{"formula": "amorphous In-Ga-Zn-O (In:Ga:Zn = 1:3:6)", "case": "Ga atom (bonded to 4 O; 3.67 Å from the defect) at an O vacancy (charge +2; the missing O was bonded to 1 Ga and 2 Zn; nearest metals Ga at 1.8 Å, Zn at 2.6 Å, Zn at 3.0 Å, Zn at 3.3 Å and Zn at 3.5 Å)", "xc": "HSE06 on r2SCAN geometries", "remark": "such values missed their lab check; a learned potential made the glass; includes a lasting rearrangement of the glass", "⁷¹Ga quadrupolar coupling constant C_Q [MHz]": -11.6}
{"formula": "(111) surface of germanium with one Cl atop every top-layer Ge atom", "case": "etch step (*Ge)2GeCl2 + HCl(g) → (*Ge)GeCl3 + *GeH (HCl breaking the Ge-Ge back bond; once the site has reacted with 1 HCl), 1.25 nm² cell", "xc": "rev-vdW-DF2//r2SCAN+rVV10", "remark": "not checked against measurements; includes the strain of a crowded layer; other bonds change too; the product isn't quite the equation's", "energy of the product relative to the separated reactants [eV]": -0.25}